DFT results

According to PBEsol+DMFT, NbVW2 (F-43m) has a largest long-lived d-shell local moment in the paramagnetic state of 0.194 Bohr magnetons, a maximum instantaneous local moment of a d shell of 1.839 Bohr magnetons and a mass enhancement factor of 1.144.
According to PBEsol+DMFT, Co2Ni2GeSi (P4mm) (constrained to the Pd2Ni2GeSi lattice) has a largest long-lived d-shell local moment in the paramagnetic state of 0.748 Bohr magnetons, a maximum instantaneous local moment of a d shell of 1.535 Bohr magnetons and a mass enhancement factor of 2.415.
At the PBEsol+DMFT level, Tl3VS4 (I-43m) shows a largest long-lived d-shell local moment in the paramagnetic state of 0.053 Bohr magnetons and a maximum instantaneous local moment of a d shell of 1.727 Bohr magnetons.
According to PBEsol+DMFT, Heusler HfCo2Sn (Fm-3m) has a largest long-lived d-shell local moment in the paramagnetic state of 0.553 Bohr magnetons, a maximum instantaneous local moment of a d shell of 1.444 Bohr magnetons and a mass enhancement factor of 2.074.
At the PBEsol+DMFT level, MgTiZnPt (F-43m) shows a largest long-lived d-shell local moment in the paramagnetic state of 0.139 Bohr magnetons, a maximum instantaneous local moment of a d shell of 1.711 Bohr magnetons and a mass enhancement factor of 1.170.
At the PBEsol+DMFT level, MoVSe4 (P-6m2) shows a largest long-lived d-shell local moment in the paramagnetic state of 0.584 Bohr magnetons, a maximum instantaneous local moment of a d shell of 1.865 Bohr magnetons and a mass enhancement factor of 1.588.
At the PBEsol+DMFT level, W4MoC5 (Amm2) shows a largest long-lived d-shell local moment in the paramagnetic state of 0.047 Bohr magnetons, a maximum instantaneous local moment of a d shell of 1.700 Bohr magnetons and a mass enhancement factor of 1.013.
According to PBEsol+DMFT, CuAsTe (Pmn2_1) has a largest long-lived d-shell local moment in the paramagnetic state of 0.004 Bohr magnetons, a maximum instantaneous local moment of a d shell of 0.434 Bohr magnetons and a mass enhancement factor of 1.003.
At the PBEsol+DMFT level, CrCo2 (Fmmm) shows a largest long-lived d-shell local moment in the paramagnetic state of 0.309 Bohr magnetons, a maximum instantaneous local moment of a d shell of 2.012 Bohr magnetons and a mass enhancement factor of 1.567.
At the PBEsol+DMFT level, PdAuIn2 (P-3m1) (-1.5% biaxial strain in the (0001) plane) shows a largest long-lived d-shell local moment in the paramagnetic state of 0.019 Bohr magnetons, a maximum instantaneous local moment of a d shell of 0.679 Bohr magnetons and a mass enhancement factor of 1.006.
According to PBEsol+DMFT, Lu2Ru3Pt (R-3m) has a largest long-lived d-shell local moment in the paramagnetic state of 0.151 Bohr magnetons, a maximum instantaneous local moment of a d shell of 1.555 Bohr magnetons and a mass enhancement factor of 1.199.
At the PBEsol+DMFT level, W2MnRu (Fm-3m) shows a largest long-lived d-shell local moment in the paramagnetic state of 1.712 Bohr magnetons and a maximum instantaneous local moment of a d shell of 2.445 Bohr magnetons.